Calculated properties

Compound; Symmetry; Case; experiment; Functional; Remark; Result
(001) Sr2RuTaO6 surface; P21/c, #14; -; -; r²SCAN; may be polar; surface energy 1.4 J/m²
Li3Ni4Cu; Pmna, #53; -; -; r²SCAN; -; bulk modulus 112 GPa
(C2H7ON4)(C2N3); C2/c; -; -; r2SCAN+rVV10; -; net magnetic moment 0.0 μB per atom
Ga3AlP4; P-43m; -; -; r2SCAN+rVV10; -; bulk modulus 90 GPa
Ba3ZnTiWO9; P3m1, #156; gap: own, wavelength: 589, thickness: 500; -; r2SCAN with independent particles and r2SCANh's gap, at long wavelengths; -; "long-wave refractive index by independent particles 2.168; long-wave birefringence by independent particles 0.034"
Ta2Ru6B; Fm-3m, #225; -; -; r²SCAN; -; bulk modulus 301 GPa
LiMgPdSn; F-43m, #216; -; -; Ziman's formula (on r2SCAN's electron-phonon coupling, with PBEsol's spin-orbit correction); -; rise of the phonon-limited resistivity with temperature at 300 K in r2SCAN, with any correction for spin-orbit coupling 0.362 % per K
NpNiRu; Imma; -; -; r2SCAN, by a search for non-collinear orders; -; net moment with spins free to turn 0.00 μB per formula unit
Sc2SiS; I41/amd; temperature: 300; -; HSE06; -; "share of the heat-carrying phonons' scattering that is by four-phonon collisions at 300 K by the Boltzmann equation in HSE06 12.0 %; free path beyond which half of the heat is carried at 300 K by the Boltzmann equation in HSE06 40.5 nm"
A15 Mo3Pt; Pm-3n; (210) surface; -; r²SCAN; -; work function 4.5 eV
alpha-GeS; -; gap: HSE06, wavelength: 589, thickness: 500; -; r2SCAN+rVV10; -; calculated Kane energy of the transition across the least direct gap 0.13 eV
Y8Ge5As; I-4, #82; -; -; r²SCAN; -; "resistivity at 300 K of a square wire 8 nm wide in r2SCAN, with any correction for spin-orbit coupling 263.5 μΩ cm; Drude lifetime of the electrons at 300 K 8.6 fs; phonon-limited resistivity at 77 K by Ziman's formula in r2SCAN, with any correction for spin-orbit coupling 38.44 μΩ cm; plasma energy in r2SCAN 1.59 eV; rise of the phonon-limited resistivity with temperature at 300 K in r2SCAN, with any correction for spin-orbit coupling 0.355 % per K; ratio of the highest to the lowest resistivity by direction in r2SCAN, with any correction for spin-orbit coupling 1.04"
Cu2MgSnTe4; I-42m, #121; -; -; derived from AMSET without the carriers' screening of phonons (r2SCAN's bands fitted to HSE06's, with spin-orbit coupling), and from the phonons' Boltzmann equation (r2SCAN+rVV10); -; peak figure of merit with holes at 900 K for the lattice scaled from 300 K 1.228
(211) Cs4O surface; I41/amd, #141; -; -; r2SCAN+rVV10; -; surface energy 0.0 J/m²
TbMnO3; Pnma; -; -; r²SCAN; 4f moments left out; "largest atomic moment 3.23 μB; magnetisation 0.00 T; lead of parallel spins over the best other order -6 meV per magnetic atom"
InSnBr3; R3c, #161; -; -; HSE06 with spin-orbit coupling where it matters, at 300 K; -; density-of-states mass of the electrons in HSE06 0.85 mₑ
Ti3V2O9; C2/c; -; -; r2SCAN+U; -; "free path beyond which half of the heat is carried at 300 K by the Boltzmann equation in r2SCAN+U 44.3 nm; share of the heat-carrying phonons' scattering that is by four-phonon collisions at 300 K by the Boltzmann equation in r2SCAN+U 6.8 %"
PbZrO3; R-3, #148; -; -; perturbation theory (r2SCAN); -; electronic permittivity, as AMSET was given it 4.8
Hf6CN5; C2/m; -; -; r²SCAN; -; "spread of the superconducting gap over the Fermi surface in r2SCAN 51 %; coherence length without defects in r2SCAN 195 nm; London penetration depth without defects in r2SCAN 38 nm; product of λ and the phonons' mean square energy in r2SCAN 983 meV²; logarithmic mean energy of the phonons that couple in r2SCAN 27.1 meV"
K2LiBO3; C2; -; -; r²SCAN; -; net magnetic moment 0.0 μB per atom
Al2GeTe; I-42d; -; -; AMSET without the carriers' screening of phonons (r2SCAN's bands fitted to HSE06's, with spin-orbit coupling); -; "mobility of holes at 600 K by AMSET 68 cm²/(V s); peak power factor with holes at 600 K by AMSET 29.8 μW/(cm K²); Seebeck coefficient with 10¹⁹ holes per cm³ at 600 K by AMSET 375 μV/K; peak figure of merit with holes at 600 K for an assumed lattice 0.86; mobility of holes at 600 K by AMSET along the second-best axis 73 cm²/(V s); rate at which polar phonons scatter holes in the pure crystal at 600 K 42.1 per ps"
SnSbSe3; R3m, #160; wavelength: 633, thickness: 10; -; r2SCAN+rVV10; -; "yellowness b* 0.0; chroma C* 1; share of sunlight that a flat surface absorbs 53 %; transmittance of daylight through a film 10 nm thick 19 %; width of the hyperbolic range of photon energy 0.00 eV; contrast of the reflectance between polarisations at 633 nm 5 points"
NiCuAl; P4mm, #99; -; -; r²SCAN; -; net magnetic moment 0.0 μB per atom
CaGeTe2; R-3m, #166; -; -; r2SCAN+rVV10, at 300 K with vibrations; -; volume at 300 K with vibrations by r2SCAN 30.12 Å³ per atom
AgMgGaTe3; Cc; (101) surface; -; r²SCAN; -; surface energy 0.3 J/m²
cubic antiperovskite Ba3SnO; -; -; -; r2SCAN+rVV10; -; "shear modulus 29 GPa; Young's modulus 71 GPa"
CdIn4P4Se; R3m; -; -; r²SCAN; -; "lattice thermal conductivity along a at 300 K by the Boltzmann equation in r2SCAN 16.08 W/(m K); lattice thermal conductivity along b at 300 K by the Boltzmann equation in r2SCAN 16.08 W/(m K); lattice thermal conductivity along c at 300 K by the Boltzmann equation in r2SCAN 9.42 W/(m K); free path beyond which half of the heat is carried at 300 K by the Boltzmann equation in r2SCAN 123.6 nm; mean lattice thermal conductivity with one isotope of each element at 300 K by the Boltzmann equation in r2SCAN 14.04 W/(m K); share of the heat-carrying phonons' scattering that is by four-phonon collisions at 300 K by the Boltzmann equation in r2SCAN 20.5 %"
Ca7W4O19; C2/m; -; -; HSE06; -; volume 12 Å³ per atom
BaCuScSe3; Cmcm; -; -; a photodiode's simulation (drift-diffusion, with HSE06's gap and AMSET on r2SCAN's bands); -; "photodiode bandwidth 9.18 GHz; bandwidth-efficiency product 9.18 GHz; saturation current density 1570.8 A/cm²; quantum efficiency at 405 nm 100 %"
NbS; P-6m2, #187; -; -; r²SCAN; -; formation energy -1.1 eV per atom
RhAsS; P213, #198; -; RhAsS (phase not stated): band gap 1.2 eV; HSE06; -; calculated band gap 1.9 eV
CuMg30AlO32; P4/mmm, #123; -; -; HSE06; -; formation energy -2.7 eV per atom